Task: estimate the the study of doping limits (r2SCAN, against HSE06's band edges) result for monoclinic Er<sub>2</sub>OS<sub>2</sub> (space group P2<sub>1</sub>/c).
Answer: n-type Fermi-level limit below E<sub>C</sub> 0.00 eV and lowest Fermi level attainable by p-type doping, referenced to the VBM 0.10 eV

Q: What does the study of doping limits (r2SCAN+rVV10, against HSE06's band edges) give for beta-SnS (space group Cmcm)?
A: The n-type Fermi-level limit below E<sub>C</sub> is -0.01 eV and the lowest Fermi level attainable by p-type doping, referenced to the VBM is -0.60 eV.

Task: estimate the the study of doping limits (r2SCAN+rVV10, against HSE06's band edges) result for SbB3S6 (space group P-1).
Answer: n-type Fermi-level limit below E<sub>C</sub> 0.63 eV

Q: What does the study of doping limits (r2SCAN, against HSE06's band edges) give for LiAgZn4Al2O8 (space group P21/c)?
A: The n-type Fermi-level limit below E<sub>C</sub> is 1.07 eV, the lowest Fermi level attainable by p-type doping, referenced to the VBM is 1.00 eV and the lower of the n-type and p-type doping limits is 1.00 eV.

Task: estimate the the study of doping limits (r2SCAN, against HSE06's band edges) result for orthorhombic RbCsP<sub>2</sub>S<sub>6</sub> (space group Pmmn).
Answer: n-type Fermi-level limit below E<sub>C</sub> 0.49 eV

Q: What does the study of doping limits (r2SCAN, against HSE06's band edges) give for tetragonal NbTaK<sub>2</sub>O<sub>6</sub> (space group P4mm)?
A: The n-type Fermi-level limit below E<sub>C</sub> is -1.44 eV.

Task: estimate the the study of doping limits (r2SCAN, against HSE06's band edges) result for orthorhombic Zn<sub>5</sub>MgO<sub>6</sub> (space group Cmc2<sub>1</sub>).
Answer: n-type Fermi-level limit below E<sub>C</sub> -1.72 eV and lowest Fermi level attainable by p-type doping, referenced to the VBM 0.18 eV

Q: What does the study of doping limits (r2SCAN, against HSE06's band edges) give for trigonal V<sub>2</sub>Mg<sub>4</sub>O<sub>9</sub> (space group P-3c1)?
A: The n-type Fermi-level limit below E<sub>C</sub> is 0.04 eV and the lowest Fermi level attainable by p-type doping, referenced to the VBM is 1.72 eV.

Task: estimate the the study of doping limits (r2SCAN+rVV10, against HSE06's band edges) result for cubic SnGe<sub>7</sub> (space group P-43m).
Answer: n-type Fermi-level limit below E<sub>C</sub> -0.76 eV

Q: What does the study of doping limits (r2SCAN, against HSE06's band edges) give for trigonal BeZn<sub>7</sub>TeSe<sub>7</sub> (space group P3m1)?
A: The n-type Fermi-level limit below E<sub>C</sub> is 0.43 eV.

Q: What does the study of doping limits (r2SCAN+rVV10, against HSE06's band edges) give for Ga2Se5 (space group C2/m)?
A: The n-type Fermi-level limit below E<sub>C</sub> is 0.80 eV, the lowest Fermi level attainable by p-type doping, referenced to the VBM is 0.32 eV and the higher of the two doping limits, each measured into the gap from its band edge is 0.80 eV.

Task: estimate the the study of doping limits (r2SCAN+rVV10, against HSE06's band edges) result for orthorhombic Nb<sub>2</sub>SrSe<sub>4</sub> (space group Cmm2).
Answer: n-type Fermi-level limit below E<sub>C</sub> 1.12 eV and lowest Fermi level attainable by p-type doping, referenced to the VBM -1.31 eV